DFT results

* clean (100) surface of silicon with p(2×2) ordering of buckled dimers, F atom (bonded to Si of the surface; F-surface Si 1.60 Å) of reacted NF3 (split into N (on Si) and 3 × F (on Si)), coverage 0.85 per nm²: r2SCAN ΔSCF on r2SCAN+rVV10 geometries (remark: other products may be lower) F 1s BE (vs. E_vac of the adsorbate-free surface, one-point calibration to experiment) 690.48 eV
* α-cristobalite SiO2(101) with 4.9 single silanols per nm², F atom (bonded to Ti; accepting an H bond from O; one of 4 alike) of intact adsorbed TiF4, coverage 0.61 per nm²: PBEsol ΔSCF on r2SCAN+rVV10 geometries (remark: its lab check passed, but had no case like this) F 1s BE (vs. E_vac of the adsorbate-free surface, one-point calibration to experiment) 690.90 eV